DFT results

Formula & Space group & Theory & Remark & ΔH_f [eV/atom] \\
\hline
CrZrVHfN₄ & Pmm2 & DFT-PBEsol & - & -1.33 \\
MgSc6Cu5 & Cmmm & BEEF-vdW & doubtful: it includes the strain energy of another functional's geometry & -0.20 \\
In₂NbHf₅ & I4/mmm & SG4 & doubtful: it includes the strain energy of another functional's geometry & -0.09 \\
Sr2Pd6Sn & C2/m & optB86b-vdW & doubtful: it includes the strain energy of another functional's geometry & -0.58 \\
WTi₂ & P2₁/m & r2SCAN+SOC & doubtful: it includes the strain energy of another functional's geometry & 0.04 \\
CrAgCuCs₂Te₄ & Cm & AM05 & doubtful: it includes the strain energy of another functional's geometry & -0.39 \\
K2NaLiAg4I8 & P222 & r2SCAN+rVV10 & - & -1.06 \\
GeBiSbSe4 & Pm & DFT (LDA) & doubtful: it includes the strain energy of another functional's geometry & -0.29 \\
TiNb₂Ge₂ & P4/mbm & MS1 & doubtful: it includes the strain energy of another functional's geometry & -0.64 \\
Ba2Ca2P2O & I4/mmm & SevenNet-0 (machine-learned potential) & - & -1.68 \\
ordered Mg₀.₅Zn₀.₅Zr₂ & P4/mmm & DFT-r2SCAN & doubtful: it relaxed to a cell whose proportions differ from the given one's by over 8% & -0.10 \\
TiGeTe6 & C2/m & PET-OMat-S+D3(BJ) (machine-learned potential) & - & -0.30 \\
ScY₃Sb₃Te & Amm2 & DFT-PBEsol & - & -1.21 \\
W3Au & Pm-3n & optB86b-vdW & doubtful: it includes the strain energy of another functional's geometry & 0.33 \\
ordered In₀.₈Ga₀.₂ & P-1 & OFR2 & doubtful: it includes the strain energy of another functional's geometry & 0.04 \\
ScInGa2Al3N7 & Cm & DFT (LDA) & doubtful: it includes the strain energy of another functional's geometry & -1.42 \\